DFT results

Calculations on Cu4TeSe5 (Pmmn) with r2SCAN yield a mean atomic volume of 21.0 Å^3/atom.
Calculations on Bi₃Te₄ (#166) with r²SCAN+rVV10 yield a density of 7.83 g cm⁻³, an energy above the lowest-energy combination of other phases of 71 meV/atom, a cohesive energy (E_coh) of 2.71 eV per atom and a DOS at the Fermi level of 0.47 per eV per atom.
With r²SCAN+U+rVV10, we obtain for MnFe₃In₄O₁₂ (#11) a net magnetic moment μ of 0.00 μB/atom.
With r2SCAN, we obtain for LiCo₂Rh (#6) (remark: the magnetic order is undecided) a maximum magnetic moment on an individual atom of 2.03 μ_B, a μ0M of 0.99 T, an unsigned degree of spin polarisation at EF of 51 % and a min(E_non-FM) − EFM of 0.0 meV per magnetic atom.
Calculations on Fr8Te3 (Pm-3m) with r²SCAN+rVV10 yield a formation energy from the elements of -0.91 eV per atom.
With r2SCAN, we obtain for HfTi2N4 (Pnma) a density of 7.50 g cm⁻³, an energy above the lowest-energy combination of other phases of 54 meV/atom and a cohesive energy (E_coh) of 6.69 eV per atom.
Calculations on AgCuPdO₂ (#12) with r2SCAN yield a mean atomic volume of 12.6 Å^3/atom.
Calculations on Cs4CuGaTe4 (Pban) with r²SCAN+rVV10 yield a calculated band gap Eg of 1.51 eV.
With r2SCAN, we obtain for Co₄Ni₇Zn (#123) a net magnetic moment μ of 0.99 μB/atom.
With r2SCAN, we obtain for SrZnTe2 (P-421m) a formation energy from the elements of -1.25 eV per atom.
Calculations on TiWO₄ (#12) with r2SCAN yield a density of 7.65 g cm⁻³, an energy above the lowest-energy combination of other phases of 27 meV/atom, a cohesive energy (E_coh) of 6.69 eV per atom and a DOS at the Fermi level of 0.30 per eV per atom.
With r2SCAN, we obtain for Sr₅O₃ (#129) a maximum magnetic moment on an individual atom of 0.16 μ_B, a μ0M of 0.01 T, an unsigned degree of spin polarisation at EF of 5 % and a min(E_non-FM) − EFM of 14 meV per magnetic atom.